LDA run on InGa4P4Sb in R3m, on the lattice of InGa4As4Sb finished: density of states within about 0.2 eV of the Fermi level = 0.113 states/eV per atom
LDA+SOC run on BRh2RuZr in P4/mmm, tetragonal (remark: doubtful: it includes the strain energy of another functional's geometry) finished: energy of formation = -0.6 eV/atom
r²SCAN run on Ca2Ge3Mg2Si3 in Pm, monoclinic finished: energy of formation = -0.2 eV/atom
SevenNet-0 (machine-learned potential) run on NaSeTeTl in I2_12_12_1, orthorhombic (remark: doubtful: it relaxed to a cell whose proportions differ from the given one's by over 8%) finished: volume = 38 Å³/atom
HSE06 run on W2AlC in P63/mmc, on the lattice of Ti2AlC finished: calculated band gap = 0.0 eV
r²SCAN+D3(BJ)-ATM run on AgBr6Fr2Lu in Fm-3m, cubic, +0.75% strain applied along the [110] axis (remark: without LO-TO splitting) finished: top optical phonon = 187 cm-1
GGA-PBEsol run on MoN6Ti5 in P4/mmm, tetragonal finished: density of states within about 0.4 eV of the Fermi level = 0.467 states/eV per atom, shear modulus (Hill average) = 175.4 GPa, Young's modulus (Hill average) = 443.0 GPa, elastic constant C11 = 540.6 GPa, elastic constant C12 = 259.9 GPa, elastic constant C13 = 132.4 GPa
TASK run on Ga3AlAs3P in R3m finished: calculated band gap = 1.9 eV